When Zn2SiO4 (willemite, R-3) is measured, the refractive index is 1.691 (at 589 nm). When Zn2SiO4 (space group Cmc21) is calculated with GGA-PBEsol, the mean clamped-ion dielectric constant is 4.398 and the zero-frequency electronic refractive index (directional average) is 2.097.